Calculated properties

* Ti4GeC2S (space group No. 187): DFT-PBEsol (remark: doubtful) phonon-limited resistivity along the c axis at room temperature 33.77 micro-ohm cm